ordered Mg$_{0.25}$Zn$_{0.75}$O in No. 215, 2 GPa by HSE06+BSE => RI at 589 nm (incl. excitons) 2.129
Ca$_2$CdSe$_2$F$_2$ in No. 115 by HSE06+BSE => RI at 589 nm (incl. excitons) 2.503
RbLiZnS$_2$ in No. 15 by HSE06+BSE => RI at 589 nm (incl. excitons) 2.299
Mg3ZnO4 in Cmmm, -2% biaxial strain in the (001) plane by G0W0+BSE => RI at 589 nm (incl. excitons) 1.826